pristine TiN (100) facet, surface Ti atom (bonded to 5 N, and to I of the adsorbate; 0.1 Å below the adsorbate-free surface's top heavy atom; one of 4 alike) beside intact adsorbed HfI4, surface coverage 0.86 nm⁻²; RPBE ΔSCF on r²SCAN+rVV10 geometries (remark: its lab check passed, but had no case like this; its calibration, in a metal, may not carry over); Ti 2p3/2 core-level binding energy relative to EF (calibrated against one experimental peak) 454.76 eV